Formula & Symmetry & System & Functional & Remark & Result \\
\hline
tungsten carbide & P$\bar{6}$m2 & freestanding (0001) thin film (t = 2.98 nm), 21 atomic layers, symmetric W termination & RPBE on rescaled r2SCAN geometries & - & N(E$_F$) 0.180 states/(eV atom) \\
amorphous indium zinc oxide with an atomic In:Zn ratio of 1:1 & - & O atom (bonded to 4 In; 3.43 Å from the defect) at an O vacancy holding one H (charge +1; as H on metal; the missing O was bonded to 3 In and 1 Zn; nearest metals Zn at 1.9 Å, In at 2.2 Å, In at 2.6 Å, In at 2.7 Å and Zn at 2.7 Å) & r²SCAN & not checked against measurements; a learned potential made the glass; without the cell's charged background, about 0.2 eV higher per unit of positive charge; with the core hole its sign may differ & initial-state O 1s binding energy relative to the average for oxygen in the defect-free film 0.09 eV; initial-state oxygen 1s core-electron binding energy minus that of the same atom without the defect 0.16 eV \\